According to r2SCAN+rVV10, a shorted thin-film capacitor of wurtzite-structured Al₀.₆₇Sc₀.₃₃N(0001) with Rh-terminated RhAl(001) as top and bottom electrodes (8 cation planes thick, ordered alloy with zigzag chains of the rarer cation, CsCl-type RhAl strained to fit the film, abrupt single-domain model, at the interface that the polarization points away from) (remark: not checked against measurements; the electrode is strained by up to 5.3%) has a N(film)–Rh(electrode) contacts per unit interface area of 12.1 per nm², a min. contact length (film N to electrode Rh) of 2.03 Å, a mean interfacial bond length between film N and electrode Rh of 2.16 Å, a Sc(film)–Rh(electrode) contacts per unit interface area of 13.3 per nm², a min. contact length (film Sc to electrode Rh) of 2.69 Å and a mean interfacial bond length between film Sc and electrode Rh of 3.18 Å.